We ran HSE06 on r2SCAN+rVV10 geometries on Pca2₁ Hf0.75Zr0.25O2 with 6.25% Gd on cation sites, compensated by vacancies on 1.56% of O sites (zero external stress, single Hf23Zr7Gd2O63 SQS cell, lowest-lying free (unconstrained) switching path found, 32-f.u. cell) (remark: not checked against measurements) and found that its activation barrier for ferroelectric switching is 59.4 meV per formula unit.
We ran r²SCAN on a defect pair of N on the C site and N on the C site in 4H-SiC (4H, q = 0, sites: C (4 Si at 1.89 Å) and C (4 Si at 1.88–1.90 Å)) and found that its average net Bader charge of 2 carbon atoms at a distance of 3.9 Å from the defect centre is -2.74 e, its average net Bader charge of 2 carbon atoms at a distance of 4.1 Å from the defect centre is -2.73 e, its QTAIM charge of a single C atom 4.3 Å away from the defect centre is -2.76 e and its QTAIM charge of a single C atom 4.4 Å away from the defect centre is -2.74 e.
When SiH(CH3)3 adsorbed on Ru(0001) precovered with 1.3 hfac per nm² (1.59 nm² cell, hfac: hexafluoroacetylacetonate) is calculated with rev-vdW-DF2 (remark: this method missed its lab check on clean surfaces; an adsorbed state may be short-lived; it may split as it lands), the E_ad (negative = bound) is -1.27 eV.
We ran ωB97M-V//r2SCAN+rVV10 on the reaction H* + H* → H2(g) (recombinative desorption) at two bonded surface atoms (Ga-H and N-H) on biaxially strained GaN(10-10) (+1.5% in plane, otherwise clean) (1.35 nm² supercell) (remark: not checked against measurements) and found that its ΔE_rxn (separated products) is 1.99 eV, its reaction energy with products still adsorbed is 1.82 eV and its desorption energy of the gaseous product is 0.17 eV.
We ran RPBE on F diffusion along the Σ3 (110) twist grain boundary in bcc W (remark: the same calculation in r2SCAN missed its lab check) and found that its energy difference between substitutional F and the most stable state of F there is 0.00 eV and its excess energy of F on an interstitial site over the most favorable F configuration there is 0.57 eV.
We ran a mean-field microkinetic model on rev-vdW-DF2 (worse than guessing on published processes) on thermal ALD of Ni2Al3 on Al-terminated Ni2Al3(10-11) from NiCp2, then AlH3(N(CH3)3) (doses: 10 Pa for 2 s then 100 Pa for 10 s, with 5 s purges) (remark: this model missed its lab check; the model has no sink for the precursor's carbon, so any that stays limits growth; some by-products' volatility is assumed; the cycles deposit an excess of the co-reactant's metal, with solid Al4C3 favoured; the co-reactant alone keeps depositing its own metal) and found that its net per-cycle Al growth at 100 °C is 6700 atoms/nm² and its net per-cycle Ni growth at 100 °C is 0.00 atoms/nm².
We ran r²SCAN on the nearest metal to an H on metal at an O vacancy holding one H (charge +1) in amorphous mixed oxide of indium, gallium and zinc in the atomic proportions 4:1:1 (remark: such values missed their lab check, which had only other elements; a learned potential made the glass; some sites include a lasting rearrangement of the glass) and found that its mean absolute nuclear quadrupole coupling constant C_Q of indium-115 across 14 sites where that atom is indium is 224 MHz, its min. absolute ¹¹⁵In QCC (C_Q, 14 In sites) is 66 MHz, its ¹¹⁵In C_Q magnitude (max. of 14 In sites) is 388 MHz, its SD (1σ) of abs(C_Q) for ¹¹⁵In over 14 In sites is 96 MHz, its mean magnitude of the nuclear quadrupole coupling constant C_Q of ¹¹⁵In over the 6 sites bonded to 4 O and 1 H is 289 MHz and its mean magnitude of the nuclear quadrupole coupling constant C_Q of ¹¹⁵In over the 8 sites bonded to 5 O and 1 H is 175 MHz.
When an O atom (bonded to 2 Ga and 1 Zn at 1.81 to 1.97 Å) in amorphous Ga-Zn-O with Ga:Zn = 1:1 (pristine structure from quench run 4) is calculated with LAK on r2SCAN geometries (remark: such values missed their lab check; a learned potential made the glass), the ¹⁷O quadrupolar coupling constant C_Q is 4.53 MHz.
We ran r2SCAN+rVV10 on the band of the Si-O stretch of OH bonded to Si (mixed with the motion of the slab's own bonds; bend of OH bonded to Si; 5 modes per cell) at the reacting site before the step O-Ru(C5H5)(CO)2* + H2O → O-Ru(OH)(CO)2* + CpH (earlier: RuCpEt(CO)2 binds at O-H and loses Et as C2H6) on α-cristobalite SiO2(101) surface with 4.9 single silanol groups per nm² (1.6 nm² surface cell) (remark: such values missed their lab check in r2SCAN+rVV10) and found that its position of the band's lowest-lying mode in the harmonic approximation is 889 cm-1 and its maximum harmonic wavenumber among the band's modes is 954 cm-1.
We ran DD-r2SCAN on Hg on the Al site in alpha-Al2O3 (total magnetic moment 0 μB for q = -1 and 1 μB for q = -2) (remark: such values missed their lab check) and found that its photon energy of vertical emission on electron capture at charge -1, if radiative is 0.22 eV, its vertical defect-to-conduction-band transition energy, initial charge -2 is 3.10 eV, its vertical emission energy for radiative hole capture at charge state -2 is 7.05 eV and its vertical optical ionization energy, hole to the valence band, initial charge state -1 is 9.93 eV.
When gaseous MoO2(iPr-amd) (name: (N,N'-diisopropylacetamidinato)dioxomolybdenum) is calculated with ωB97M-V//ωB97X-D3(BJ) (remark: not checked against measurements), the IE_ad is 7.19 eV.
We ran LC-ωPBE-D3(BJ)/SMD//B3LYP-D4 on the aqueous cleavage of the Ge-Ge bond of GeH(GeH3)2-GeH3 (a cluster model of germanium) by OH⁻ with N(CH3)4⁺ (3 further explicit waters, etchant at 1 mol/L, its parts already together, direct path with no adduct) (remark: this method missed its lab check) and found that its free energy of the pre-reaction complex with respect to the isolated reactants at 25 °C is 23.8 kJ mol⁻¹, its Gibbs energy with respect to the infinitely separated reactants of the intermediate with the bond cleaved and a new group attached to the centre at 25 °C is 93.3 kJ mol⁻¹, its Gibbs energy ΔG of transition state 2 (transfer of hydrogen) relative to the infinitely separated reactants at 25 °C is 110.3 kJ mol⁻¹ and its relative free energy of the product complex (PC) at 25 °C, with the sum of the isolated reactants set to zero is 38.3 kJ mol⁻¹.